Computed values

* Li$_2$GaAlO$_4$ (C222$_1$), Sn$_{Ga}$ center, substitution level 1/4: PBEsol net spin moment of the cell 0.926 μB, largest spin moment on one atom 0.166 μB
* Li2TaNbO6 (R-3), (11-20) surface, 5.2 Å film: HSE06@PBE calculated smallest direct gap 5.387 eV
* Si$_2$CN$_4$(100) surface (Aea2), film thickness 5.5 Å: HSE06@PBE electron affinity 2.4 eV
* HfZrTi$_2$Si$_4$ (P$\bar{1}$), In$_{Si}$ center (next to 1 Hf, 2 Si, 4 Ti and 2 Zr), substitution level 1/16: WC (remark: doubtful: it includes the strain energy of another functional's geometry) substitution energy 2.0 eV
* HfTiO$_4$ (Cm), neutral V$_{Hf}$ center (site 2 of 2), 36-atom simulation cell: r2SCAN+D3(BJ) net spin moment of the cell 4 μB, largest spin moment on one atom 0.677 μB
* BP (P6$_3$/mmc), 2D slab, 2 layers thick: rev-vdW-DF2 electron affinity 4.9 eV
* SbBiSeTe2 (R3m), sheet, 3 layers: PBE+D3(BJ) cleavage energy 0.5 J/m2
* SbAs(11$\bar{2}$0) surface (R3m), film thickness 8.1 Å: LDA surface energy 0.5 J/m2
* MoSi2-type Hf$_2$Cu(110) surface (I4/mmm), film thickness 8.8 Å: PBE density of states within about 0.2 eV of the Fermi level 1.135 states/eV per atom
* WMoTe$_4$, Bi$_{Te}$ center (next to 2 Mo and 1 W) in a sheet, substitution level 1/24: PBEsol calculated widest gap near the Fermi level 1.029 eV, calculated gap between filled and empty levels 0.000 eV
* K$_2$TaNbO$_6$ (P4/mmm): MACE-MPA-0 (machine-learned potential) shear modulus (Hill average) 107.2 GPa, Young's modulus (Hill average) 265.0 GPa, elastic constant C11 303.3 GPa, elastic constant C12 125.7 GPa, elastic constant C13 72.22 GPa, elastic constant C33 356.3 GPa
* Ga$_2$SeS (R3m), 2D slab, 4 layers thick: PBE+D3(BJ) (remark: doubtful) electron affinity 4.7 eV
* Mo$_4$Se$_3$Te$_5$ (Cm): rVV10 energy of formation -0.3 eV/atom
* NbWS$_2$Te$_2$ (P$\bar{6}$m2), In$_{W}$ center, substitution level 1/4: LAK density of states within about 0.4 eV of the Fermi level 0.615 states/eV per atom
* Be$_4$Zn$_6$SeS$_3$Te$_6$ (Pm): revPBE mean electron mass 0.17 m_e
* Rb$_4$GeS$_4$ (P$\bar{4}$3m), neutral V$_{Ge}$ center, 36 atoms per supercell, pure elements as reference: MACE-MPA-0 (machine-learned potential) defect formation energy 4.0 eV